{"compound": "BaAl4O7", "space_group": "C2/c", "method": "r²SCAN shifted to the HSE06 gap", "E_onset (direct absorption, α = 1/μm) [eV]": 6.63, "calculated E_onset − Eg [eV]": 1.21, "E_onset (direct absorption, α = 10/μm) [eV]": 7.52, "coefficient of direct absorption for 589 nm light [per μm]": 0.00, "maximum theoretical PV efficiency for a 0.5-micrometer-thick absorber (direct absorption only) [%]": 0.0}
{"compound": "CoGa2TiO6", "space_group": "R3", "method": "r²SCAN+U shifted to the HSE06 gap", "E_onset (direct absorption, α = 1/μm) [eV]": 3.86, "calculated E_onset − Eg [eV]": 0.07, "E_onset (direct absorption, α = 10/μm) [eV]": 4.12, "coefficient of direct absorption for 589 nm light [per μm]": 0.00, "maximum theoretical PV efficiency for a 0.5-micrometer-thick absorber (direct absorption only) [%]": 0.2}
{"compound": "CoPuO4(OH)2", "space_group": "P-1", "method": "r²SCAN+U shifted to the HSE06 gap", "E_onset (direct absorption, α = 1/μm) [eV]": 2.78, "calculated E_onset − Eg [eV]": 0.13, "E_onset (direct absorption, α = 10/μm) [eV]": 2.83, "coefficient of direct absorption for 589 nm light [per μm]": 0.00, "maximum theoretical PV efficiency for a 0.5-micrometer-thick absorber (direct absorption only) [%]": 6.9}
{"compound": "AgScF4", "space_group": "Cmmm", "method": "r²SCAN shifted to the HSE06 gap", "E_onset (direct absorption, α = 1/μm) [eV]": 5.49, "calculated E_onset − Eg [eV]": 0.89, "E_onset (direct absorption, α = 10/μm) [eV]": 6.19, "coefficient of direct absorption for 589 nm light [per μm]": 0.00, "maximum theoretical PV efficiency for a 0.5-micrometer-thick absorber (direct absorption only) [%]": 0.0}
{"compound": "C16H12NiO12", "space_group": "P-1", "method": "r²SCAN+rVV10 shifted to the HSE06 gap", "E_onset (direct absorption, α = 1/μm) [eV]": 3.57, "calculated E_onset − Eg [eV]": 0.71, "E_onset (direct absorption, α = 10/μm) [eV]": 4.30, "coefficient of direct absorption for 589 nm light [per μm]": 0.00, "maximum theoretical PV efficiency for a 0.5-micrometer-thick absorber (direct absorption only) [%]": 0.8}
{"compound": "Cd2K2Si2O7", "space_group": "P-31m", "method": "r²SCAN shifted to the HSE06 gap", "E_onset (direct absorption, α = 1/μm) [eV]": 5.53, "calculated E_onset − Eg [eV]": 1.14, "E_onset (direct absorption, α = 10/μm) [eV]": 6.13, "coefficient of direct absorption for 589 nm light [per μm]": 0.00, "maximum theoretical PV efficiency for a 0.5-micrometer-thick absorber (direct absorption only) [%]": 0.0}
{"compound": "SnCaSiO5", "space_group": "C2/c", "method": "r²SCAN shifted to the HSE06 gap", "E_onset (direct absorption, α = 1/μm) [eV]": 5.88, "calculated E_onset − Eg [eV]": 0.55, "E_onset (direct absorption, α = 10/μm) [eV]": 6.64, "coefficient of direct absorption for 589 nm light [per μm]": 0.00, "maximum theoretical PV efficiency for a 0.5-micrometer-thick absorber (direct absorption only) [%]": 0.0}
{"compound": "Sn7TiO16", "space_group": "Immm", "method": "r²SCAN shifted to the HSE06 gap", "E_onset (direct absorption, α = 1/μm) [eV]": 4.13, "calculated E_onset − Eg [eV]": 0.74, "E_onset (direct absorption, α = 10/μm) [eV]": 4.71, "coefficient of direct absorption for 589 nm light [per μm]": 0.00, "maximum theoretical PV efficiency for a 0.5-micrometer-thick absorber (direct absorption only) [%]": 0.0}
{"compound": "LaRbSeS", "space_group": "R3m", "method": "r²SCAN+rVV10 shifted to the HSE06 gap", "E_onset (direct absorption, α = 1/μm) [eV]": 3.50, "calculated E_onset − Eg [eV]": 0.34, "E_onset (direct absorption, α = 10/μm) [eV]": 3.63, "coefficient of direct absorption for 589 nm light [per μm]": 0.00, "maximum theoretical PV efficiency for a 0.5-micrometer-thick absorber (direct absorption only) [%]": 1.1}
{"compound": "C8H10BrNO", "space_group": "P-1", "method": "r²SCAN+rVV10 shifted to the HSE06 gap", "E_onset (direct absorption, α = 1/μm) [eV]": 3.71, "calculated E_onset − Eg [eV]": 0.04, "E_onset (direct absorption, α = 10/μm) [eV]": 4.09, "coefficient of direct absorption for 589 nm light [per μm]": 0.00, "maximum theoretical PV efficiency for a 0.5-micrometer-thick absorber (direct absorption only) [%]": 0.5}
{"compound": "PuC10O2N2H10Cl4", "space_group": "P-1", "method": "r²SCAN+rVV10 shifted to the HSE06 gap", "E_onset (direct absorption, α = 1/μm) [eV]": 3.57, "calculated E_onset − Eg [eV]": 0.51, "E_onset (direct absorption, α = 10/μm) [eV]": 3.92, "coefficient of direct absorption for 589 nm light [per μm]": 0.00, "maximum theoretical PV efficiency for a 0.5-micrometer-thick absorber (direct absorption only) [%]": 1.3}
{"compound": "C2H4N5NaO6", "space_group": "C2/c", "method": "r²SCAN+rVV10 shifted to the HSE06 gap", "E_onset (direct absorption, α = 1/μm) [eV]": 4.27, "calculated E_onset − Eg [eV]": 0.00, "E_onset (direct absorption, α = 10/μm) [eV]": 4.30, "coefficient of direct absorption for 589 nm light [per μm]": 0.00, "maximum theoretical PV efficiency for a 0.5-micrometer-thick absorber (direct absorption only) [%]": 0.0}
{"compound": "In3ZrF7", "space_group": "P1", "method": "r²SCAN+rVV10 shifted to the HSE06 gap", "E_onset (direct absorption, α = 1/μm) [eV]": 3.26, "calculated E_onset − Eg [eV]": 0.53, "E_onset (direct absorption, α = 10/μm) [eV]": 3.39, "coefficient of direct absorption for 589 nm light [per μm]": 0.00, "maximum theoretical PV efficiency for a 0.5-micrometer-thick absorber (direct absorption only) [%]": 2.0}
{"compound": "ordered CoBr1.5Cl0.5", "space_group": "Pmm2", "method": "r²SCAN+U+rVV10 shifted to the HSE06 gap", "E_onset (direct absorption, α = 1/μm) [eV]": 3.97, "calculated E_onset − Eg [eV]": 0.33, "E_onset (direct absorption, α = 10/μm) [eV]": 4.25, "coefficient of direct absorption for 589 nm light [per μm]": 0.00, "maximum theoretical PV efficiency for a 0.5-micrometer-thick absorber (direct absorption only) [%]": 0.1}
{"compound": "NbNpTlO6", "space_group": "P-31c", "method": "r²SCAN shifted to the HSE06 gap", "E_onset (direct absorption, α = 1/μm) [eV]": 3.03, "calculated E_onset − Eg [eV]": 0.44, "E_onset (direct absorption, α = 10/μm) [eV]": 3.65, "coefficient of direct absorption for 589 nm light [per μm]": 0.00, "maximum theoretical PV efficiency for a 0.5-micrometer-thick absorber (direct absorption only) [%]": 3.2}
{"compound": "Np(IO3)4", "space_group": "P42/n", "method": "r²SCAN+rVV10 shifted to the HSE06 gap", "E_onset (direct absorption, α = 1/μm) [eV]": 3.83, "calculated E_onset − Eg [eV]": 0.12, "E_onset (direct absorption, α = 10/μm) [eV]": 5.17, "coefficient of direct absorption for 589 nm light [per μm]": 0.00, "maximum theoretical PV efficiency for a 0.5-micrometer-thick absorber (direct absorption only) [%]": 0.2}